{"formula": "orthorhombic NaPdAuO4", "sg": "Imma, No. 74", "xc": "r2SCAN", "effective hole mass parallel to a [m_0]": 1.2, "hole effective mass along c [m_0]": 4.2, "effective hole mass parallel to b [m_0]": 9.6}
{"formula": "tetragonal Ba3Lu2O5F2", "sg": "I4/mmm, No. 139", "xc": "r2SCAN", "hole effective mass in the ab plane [m_0]": 1.1}
{"formula": "Mg3TcH7", "sg": "P63/mmc", "xc": "r2SCAN", "hole effective mass in the ab plane [m_0]": 4.3, "hole effective mass along c [m_0]": 4.7}
{"formula": "monoclinic Ce2I3Cl2", "sg": "C2/m, No. 12", "xc": "r2SCAN+U", "effective hole mass parallel to a [m_0]": 23, "effective hole mass parallel to b [m_0]": 23}
{"formula": "monoclinic ZnCrO4", "sg": "P2_1/c, No. 14", "xc": "r2SCAN", "hole eff. mass (9° from c) [m_0]": 3.3, "effective hole mass parallel to b [m_0]": 4.0, "mh* (9° from a*) [m_0]": 15}
{"formula": "orthorhombic Y2SiO5", "sg": "Pnma, No. 62", "xc": "r2SCAN", "effective hole mass parallel to b [m_0]": 1.4, "hole effective mass along c [m_0]": 5.0}
{"formula": "triclinic SrMgSn(PO4)2", "sg": "P-1, No. 2", "xc": "r2SCAN", "effective hole mass parallel to a [m_0]": 0.94}
{"formula": "trigonal Ra3HgNb2O9", "sg": "P-3m1, No. 164", "xc": "r2SCAN", "hole effective mass in the ab plane [m_0]": 0.82, "hole effective mass along c [m_0]": 0.94}
{"formula": "tetragonal Fe3Se4", "sg": "I4_1, No. 80", "xc": "r2SCAN", "hole effective mass in the ab plane [m_0]": 3.0, "hole effective mass along c [m_0]": 5.3}
{"formula": "tetragonal Ba2HBr2F", "sg": "P-4m2, No. 115", "xc": "r2SCAN+rVV10", "hole effective mass in the ab plane [m_0]": 8.5, "hole effective mass along c [m_0]": 1.4}
{"formula": "NaSr3Br7", "sg": "Cmcm", "xc": "r2SCAN+rVV10", "effective hole mass parallel to b [m_0]": 0.51, "hole effective mass along c [m_0]": 9.9}
{"formula": "tetragonal Tl2ZrCl5F", "sg": "I4mm, No. 107", "xc": "r2SCAN+rVV10", "hole effective mass in the ab plane [m_0]": 1.2, "hole effective mass along c [m_0]": 0.69}
{"formula": "Tl2CuCo3F12", "sg": "P1", "xc": "r2SCAN+U", "effective mass of holes in the [101] direction [m_0]": 1.4}
{"formula": "triclinic NiV5(PO4)6", "sg": "P1, No. 1", "xc": "r2SCAN+U", "hole mass mh at 5° off the b-axis [m_0]": 9.0}
{"formula": "monoclinic Hg2GeF8", "sg": "C2/m, No. 12", "xc": "r2SCAN", "hole effective mass along c [m_0]": 0.96}
{"formula": "CsKNbSe2S", "sg": "C2/m", "xc": "r2SCAN+rVV10", "effective hole mass parallel to b [m_0]": 1.1, "hole effective mass along c [m_0]": 14}
{"formula": "rhombohedral Ca2BiHfO6", "sg": "R3, No. 146", "xc": "r2SCAN", "hole effective mass in the ab plane [m_0]": 4.9, "hole effective mass along c [m_0]": 3.7}
{"formula": "CsRbZn2Sb2", "sg": "P-3m1", "xc": "r2SCAN+rVV10", "hole effective mass in the ab plane [m_0]": 0.24, "hole effective mass along c [m_0]": 5.4}
{"formula": "Ba4TiSn3Si12O36", "sg": "P312", "xc": "r2SCAN", "hole effective mass in the ab plane [m_0]": 7.2, "hole effective mass along c [m_0]": 6.8}
{"formula": "orthorhombic MgHgSnS4", "sg": "Imma, No. 74", "xc": "r2SCAN", "effective hole mass parallel to a [m_0]": 0.55, "hole effective mass along c [m_0]": 0.87, "effective hole mass parallel to b [m_0]": 1.8}
{"formula": "trigonal GaSiO3", "sg": "P-31m, No. 162", "xc": "r2SCAN", "hole effective mass in the ab plane [m_0]": 1.6, "hole effective mass along c [m_0]": 0.30}
{"formula": "Rb2K2RhO4", "sg": "C2/m", "xc": "r2SCAN", "mh* (6° from a*) [m_0]": 20, "effective hole mass parallel to b [m_0]": 30}
{"formula": "triclinic (C4N2S6F4)(AsF6)2", "sg": "P-1, No. 2", "xc": "r2SCAN+rVV10", "hole mass mh at 2° off the b-axis [m_0]": 3.2}
{"formula": "tetragonal ZnHfN2", "sg": "I-42d, No. 122", "xc": "r2SCAN", "hole effective mass in the ab plane [m_0]": 1.6, "hole effective mass along c [m_0]": 1.6}